DFT results

Formula, Space group, Case, Method, Remark, Result
niobium(III) nitride, P-6m2, manganese at the nitrogen position, optB86b-vdW on r2SCAN geometries, not checked against measurements, "Mn impurity formation energy, referenced to bulk Mn and N2 7.23 eV"
zirconium disilicide, Cmcm, molybdenum at the zirconium position, RPBE on r2SCAN geometries, not checked against measurements, dissolution energy of Mo with elemental bulk Mo and Zr as reference states 2.13 eV
interstitial Mo in amorphous GeS2, -, "q = +4, midgap Fermi level, mean over the most stable site in each supercell", PBEsol on r2SCAN geometries, not checked against measurements; a learned potential made the glass; the guest binds to a flaw of the glass in some cells, solution energy with bulk molybdenum as the reference state 3.35 eV; E_sol vs. isolated Mo atom -3.77 eV
TiSi2, Fddd, Y on Ti's site, DFT (r2SCAN), not checked against measurements, dissolution energy of Y with elemental bulk Y and Ti as reference states 2.32 eV
RuTi, Pm-3m, In on Ti's site, optB86b-vdW on r2SCAN geometries, not checked against measurements, dissolution energy of In with elemental bulk In and Ti as reference states 1.32 eV
tantalum(III) nitride, P-62m, "potassium at the tantalum position, lowest-energy inequivalent site, rich limits bounded by the elemental phases or spontaneous vacancy formation, competing compounds not considered", optB86b-vdW on r2SCAN geometries, not checked against measurements; may not be converged with the cell's size, "solution energy of K under Ta-rich conditions, relative to bulk K 4.84 eV; solution energy of K under N-rich conditions, relative to bulk K 2.16 eV"
RhSi, Pnma, Mn on Rh's site, RPBE on r2SCAN geometries, not checked against measurements, dissolution energy of Mn with elemental bulk Mn and Rh as reference states 1.13 eV
one additional Co atom in normal-density a-SiO2 (bond-switching model), -, "charge state 0, averaged over the lowest-energy site in each cell", DFT (r2SCAN), not checked against measurements; the glass is a bond-switching model, solution energy with bulk cobalt as the reference state 3.35 eV; E_sol vs. isolated Co atom -1.28 eV
"an extra Y atom in hydrogenated amorphous silicon, with 10% H", -, "charge +2, Fermi level at mid-gap, mean over cells' lowest sites", r2SCAN+rVV10 on r2SCAN geometries, not checked against measurements; a learned potential made the glass; charge or spin leaves the guest in some cells; the glass settled further in some cells, solution energy with bulk yttrium as the reference state -1.15 eV; E_sol vs. isolated Y atom -5.48 eV
IrSi, Pnma, Cd on Si's site, RPBE on r2SCAN geometries, not checked against measurements, dissolution energy of Cd with elemental bulk Cd and Si as reference states 2.79 eV
Ti2CN, I41/amd, "Pt on N's site, an ordered alloy", optB86b-vdW on r2SCAN geometries, not checked against measurements, "Pt impurity formation energy, referenced to bulk Pt and N2 6.73 eV"
an extra Si atom in amorphous NbN, -, "relaxed from the largest voids, mean over sites", DFT (r2SCAN), not checked against measurements; a learned potential made the glass; the glass settled further at some sites, solution energy with bulk silicon as the reference state 0.63 eV
NiSi2, Fm-3m, interstitial Ta, RPBE on r2SCAN geometries, not checked against measurements, E_sol(Ta) vs. bulk Ta 0.38 eV
Ta4N3, I4/mmm, "fluorine in an interstitial position, most favorable position, F surrounded by 5 Ta and 3 N atoms, with respect to F in gaseous F2", DFT (r2SCAN), not checked against measurements, solution energy without ZPE correction 0.04 eV; solution energy E_sol including zero-point energy 0.07 eV
Nb4N3, I4/mmm, "H bound to the N vacancy, lowest-energy V_N site, H neighbors: 6 Nb, incl. E_f(V_N), μ_H from H2(g), μ_N from pure N", DFT (r2SCAN), not checked against measurements; a site further from the vacancy may bind it more, solution energy without ZPE correction 1.96 eV; solution energy E_sol including zero-point energy 2.00 eV
GeSe2 with an amorphous structure, -, "one Kr atom, lowest-energy site in one cell, centered 3.33 Å from the nearest atom of the pristine glass, shortest contact Kr–Se 3.52 Å", r2SCAN+rVV10, not checked against measurements; a learned potential made the glass, energy of solution from the gas phase (negative if energetically favourable) -0.16 eV; E_sol(with ZPE) − E_sol(without ZPE) 0.01 eV